Calculated properties

Zr6ZnSn (Pm-3) was studied in r2SCAN, where its states at the Fermi level equals 1.02 per eV per atom. Within r2SCAN, MgHf3Ir4 (R-3m) is found to have a permittivity at 633 nm (ε1) of 0.42 and a permittivity at 633 nm (ε2) of 14. ZrIrSi2 (Cmcm) was studied in r2SCAN, where its states at Fermi level with spin-orbit coupling equals 0.52 per eV per atom and its cohesive energy with spin-orbit coupling equals 6.16 eV/atom. Within r2SCAN, Ti4Cr2C3P3 (C2/c) is found to have an electrons per atom (filled shells, P 3p) of 3.7 and a band centre from the Fermi level (filled shells, P 3p) of -3.81 eV. Tutton salt Tl2Cu(SO4)2·6H2O was studied in r2SCAN, where its nearest neighbours (H–O) equals 0.98 Å, its nearest neighbours (S–O) equals 1.48 Å, its nearest neighbours (Cu–O) equals 1.95 Å and its nearest neighbours (Tl–O) equals 2.86 Å. terbium sesquioxide (Tb2O3) (P-3m1) was studied in r2SCAN, where its hole mass (in the ab plane) equals 1.8 m_e and its hole mass (along c) equals 0.76 m_e. Within r2SCAN, Ca2CdTeO6 (P2_1/c) is found to have a field gradient Vzz (Te) of -0.84 ×10²¹ V/m² and a field gradient's asymmetry (Te) of 0.53. Within r2SCAN+rVV10, ordered YSb0.25As0.5P0.25 (P2/m) is found to have a mean Bader charge (Y) of 1.81 e, a mean Bader charge (Sb) of -1.68 e, a mean Bader charge (As) of -1.82 e and a mean Bader charge (P) of -1.89 e. Within r2SCAN, Sc2PdGe2 (P4/mbm) is found to have a nearest neighbours (Pd–Ge) of 2.55 Å and a nearest neighbours (Sc–Ge) of 2.74 Å. SrHfV2O8 (C2/m) was studied in r2SCAN, where its hole mass (along b) equals 1.3 m_e, its hole mass (at 37° from c) equals 2.7 m_e and its hole mass (at 37° from the normal to the bc plane) equals 9.0 m_e. Co2Ni7 (P-31m) was studied in r2SCAN, where its mean Bader basin volume (Co) equals 10.3 Å³ and its mean Bader basin volume (Ni) equals 10.6 Å³. ZrPt2Ag (I4/mmm) was studied in r2SCAN, where its resistivity times mean free path along worst axis equals 18.4 ×10⁻¹⁶ Ω m². Within r2SCAN, Sc8BiSb5 (I-4) is found to have an electrons per atom (filled shells, Sc 3d) of 1.9, a band centre from the Fermi level (filled shells, Sc 3d) of -2.09 eV, an electrons per atom (filled shells, Bi 6s) of 1.7, a band centre from the Fermi level (filled shells, Bi 6s) of -11.67 eV, an electrons per atom (filled shells, Bi 6p) of 4.0 and a band centre from the Fermi level (filled shells, Bi 6p) of -3.13 eV. ZrAgAuIn (F-43m) was studied in r2SCAN, where its plasma frequency equals 4.95 eV, its rms Fermi velocity equals 7.22 ×10⁵ m/s and its resistivity times mean free path equals 14.7 ×10⁻¹⁶ Ω m². Within r2SCAN, Ba2Pt4AuGe3 (P-4m2) is found to have a unscreened plasma energy of free electrons of 4.14 eV, a least unscreened plasma energy over polarisations of 2.59 eV, a lowest plasmon of 12.17 eV, a plasmonic quality −ε1/ε2 at 633 nm of 0.07, a sunlight absorbed by an opaque piece of 42 % and a daylight through a 10 nm film of 31 %. Ba4Gd2Cd3S10 (Cmc21) was studied in r2SCAN+rVV10, where its elastic constant (C11) equals 105 GPa, its elastic constant (C12) equals 32.4 GPa, its elastic constant (C13) equals 38.8 GPa, its elastic constant (C22) equals 70.8 GPa, its elastic constant (C23) equals 39.7 GPa and its elastic constant (C33) equals 74.5 GPa. Within r2SCAN, SrIrGe2 (Cmcm) is found to have an absorption of a small sphere in water (400 to 700 nm) of 25 μm²/μm³ and an absorption of a small sphere in water (700 to 1350 nm) of 7.1 μm²/μm³. Within r2SCAN, AgReCl6 (R-3) is found to have a mean Bader basin volume (Ag) of 18.6 Å³, a mean Bader basin volume (Re) of 12.6 Å³ and a mean Bader basin volume (Cl) of 26.2 Å³. Within r2SCAN+rVV10 shifted to the HSE06 gap, K2EuSiSe5 (P2_1/c) is found to have a refractive index at 589 nm (at 44° from c) of 2.44, a refractive index at 589 nm (along b) of 2.84 and a refractive index at 589 nm (at 45° from a) of 3.07. Within r2SCAN, BaNiZn3 (Cmcm) is found to have a reflectance (450 nm) of 55 %, a reflectance (550 nm) of 54 %, a reflectance (633 nm) of 59 % and a reflectance (650 nm) of 60 %. ordered Ba0.75Sr0.25Zn2 (P3m1) was studied in r2SCAN, where its unscreened plasma energy of free electrons equals 3.19 eV, its least unscreened plasma energy over polarisations equals 2.96 eV, its lowest plasmon equals 10.17 eV, its plasmonic quality −ε1/ε2 at 633 nm equals 0.03, its sunlight absorbed by an opaque piece equals 37 % and its daylight through a 10 nm film equals 22 %. Within r2SCAN, Pt2InSn2 (P6_3/mmc) is found to have a plasma frequency of 5.71 eV, a rms Fermi velocity of 8.94 ×10⁵ m/s, a resistivity times mean free path of 14.1 ×10⁻¹⁶ Ω m², a lowest plasma frequency of 4.24 eV, a highest plasma frequency of 6.32 eV and a resistivity times mean free path along best axis of 11.6 ×10⁻¹⁶ Ω m². YMnAl4 (Pmma) was studied in r2SCAN, where its resistivity times mean free path along worst axis equals 31.5 ×10⁻¹⁶ Ω m² and its spin polarisation of current equals -1 %. BaMgAg2Au4 (R-3m) was studied in r2SCAN, where its calculated band gap equals 0.00 eV.